Crystal & Space group & Theory & Result \\
\hline
Rb4CuF7 & C2/m, monoclinic & DFT (r2SCAN) & electrons per atom (filled shells, Rb 4p) 6.0; band centre from the valence band top (filled shells, Rb 4p) -7.62 eV; electrons per atom (filled shells, Cu 3d) 8.7; band centre from the valence band top (filled shells, Cu 3d) -3.89 eV; electrons per atom (filled shells, F 2p) 5.7; band centre from the valence band top (filled shells, F 2p) -1.67 eV \\
iridium & P4_2/mnm, tetragonal & DFT (r2SCAN) & unscreened plasma energy of free electrons 6.62 eV; least unscreened plasma energy over polarisations 6.15 eV; lowest plasmon 8.23 eV; plasmonic quality −ε1/ε2 at 633 nm 0.47; sunlight absorbed by an opaque piece 25 %; daylight through a 10 nm film 9 % \\
Pd8Al2Bi & Cm, monoclinic & DFT (r2SCAN) & plasma frequency 4.11 eV; rms Fermi velocity 5.05 ×10⁵ m/s; resistivity times mean free path 15.5 ×10⁻¹⁶ Ω m²; lowest plasma frequency 3.82 eV; highest plasma frequency 4.58 eV; resistivity times mean free path along best axis 12.9 ×10⁻¹⁶ Ω m² \\
VPt5 & Cmmm & DFT (r2SCAN) & states at Fermi level with spin-orbit coupling 1.07 per eV per atom; cohesive energy with spin-orbit coupling 5.44 eV/atom \\